Within r2SCAN, Be2RaN2 in No. 140 is found to have a m*_DOS (electrons) of 0.33 m_0, a conduction-band effective DOS at room temperature of 4.7e+18 cm⁻³, a gap to the next-higher conduction band of 1.04 eV, an effective mass (holes) of 2.1 m_0, a hole DOS mass mdh of 10 m_0 and an effective density of states at the valence band edge at room temperature of 8.2e+20 cm⁻³. Within r²SCAN+rVV10, ZnCs2S2 in No. 72 is found to have an energy above the convex hull of 0.0 meV atom⁻¹, a cohesive energy Ec of 3.17 eV per atom and a calculated density of 4.19 g/cm3. Cr8La21C12Sb7 in No. 225 was studied in r2SCAN, where its absolute local spin moment on Cr including SOC equals 1.18 Bohr magnetons and its total spin moment (SOC included) equals 1.48 μB per formula unit. Sc2Ni2Cu in P4/mbm was studied in r2SCAN, where its imaginary part of the interband dielectric function at 0.5 eV equals 78, its imaginary part of the interband dielectric function at 0.75 eV equals 48, its imaginary part of the interband dielectric function at 1 eV equals 32, its imaginary part of the interband dielectric function at 1.25 eV equals 26, its imaginary part of the interband dielectric function at 1.5 eV equals 24 and its imaginary part of the interband dielectric function at 2 eV equals 21. Within r2SCAN, CoScC2 in No. 129 is found to have a principal EFG component Vzz at the Sc site of 0.61 ×10²¹ V/m², a Sc quadrupolar asymmetry parameter ηQ of 0.00, a Sc NQCC (absolute value) of 3.26 MHz, a highest pure quadrupole resonance frequency of scandium of 0.699 MHz, a principal EFG component Vzz at the Co site of 1.48 ×10²¹ V/m² and a Co quadrupolar asymmetry parameter ηQ of 0.00. Ca3InGa in Cmcm was studied in r2SCAN, where its Ga NQCC (absolute value) equals 5.29 MHz and its highest pure quadrupole resonance frequency of gallium equals 2.64 MHz. AgTe2O6 in No. 162 was studied in r2SCAN, where its imaginary part of the interband dielectric function at 3 eV equals 2.3 and its imaginary part of the interband dielectric function at 5 eV equals 1.4. Within HSE06, C11H9AgClN3S in No. 2 is found to have a calculated Eg of 3.87 eV. Within r2SCAN, Co2HfMg in No. 123 is found to have a principal EFG component Vzz at the Mg site of -0.54 ×10²¹ V/m², a Mg quadrupolar asymmetry parameter ηQ of 0.42, a Mg NQCC (absolute value) of 2.58 MHz, a highest pure quadrupole resonance frequency of magnesium of 0.751 MHz, a principal EFG component Vzz at the Hf site of 9.32 ×10²¹ V/m² and a Hf quadrupolar asymmetry parameter ηQ of 0.78. ErLaO3 in No. 62 was studied in r2SCAN, where its valence-band separation Ev1 − Ev2 equals 0.00 eV. PtLi2Sb in No. 216 was studied in r2SCAN, where its imaginary part of the interband dielectric function at 0.5 eV equals 18, its imaginary part of the interband dielectric function at 0.75 eV equals 16, its imaginary part of the interband dielectric function at 1 eV equals 5.5, its imaginary part of the interband dielectric function at 1.25 eV equals 2.9, its imaginary part of the interband dielectric function at 1.5 eV equals 2.0 and its imaginary part of the interband dielectric function at 2 eV equals 1.2. SnLa2Te4 in No. 12 was studied in r²SCAN+rVV10, where its La 5d PDOS per atom integrated over occupied states equals 1.8, its La 4f PDOS per atom integrated over occupied states equals 0.2, its centroid of the occupied La 4f PDOS (E_VBM = 0) equals -1.28 eV, its Sn 5s PDOS per atom integrated over occupied states equals 1.9, its centroid of the occupied Sn 5s PDOS (E_VBM = 0) equals -5.68 eV and its Sn 5p PDOS per atom integrated over occupied states equals 1.8.